{"formula": "orthorhombic VAl2O5", "sg": "No. 58", "xc": "DFT-HSE06", "calculated energy gap [eV]": 2.82}
{"formula": "rhombohedral ScLa3O6", "sg": "No. 148", "xc": "DFT-HSE06", "calculated energy gap [eV]": 5.67}
{"formula": "monoclinic InMg2CuSe4", "sg": "No. 8", "xc": "r²SCANh", "calculated energy gap [eV]": 0.89}
{"formula": "monoclinic Rb4P2Se9", "sg": "No. 15", "xc": "DFT-HSE06", "calculated energy gap [eV]": 2.38}
{"formula": "trigonal W3MgO9", "sg": "No. 164", "xc": "DFT-HSE06", "calculated energy gap [eV]": 0.00}
{"formula": "monoclinic SnZrSe4", "sg": "No. 10", "xc": "DFT-HSE06", "calculated energy gap [eV]": 0.23}
{"formula": "La2Bi4O9", "sg": "C2", "xc": "DFT-HSE06", "calculated energy gap [eV]": 2.46}
{"formula": "monoclinic SnZrO4", "sg": "No. 13", "xc": "DFT-HSE06", "calculated energy gap [eV]": 5.24}
{"formula": "tetragonal perovskite VPbO3", "xc": "DFT-r2SCAN", "calculated energy gap [eV]": 1.15}
{"formula": "Hf3SnO8", "sg": "P1", "xc": "r²SCANh", "calculated energy gap [eV]": 5.23}
{"formula": "spinel MgLu2S4", "xc": "DFT-HSE06", "calculated energy gap [eV]": 2.89}
{"formula": "monoclinic AuCuTe2Se2", "sg": "No. 13", "xc": "r²SCAN+rVV10", "calculated energy gap [eV]": 0.00}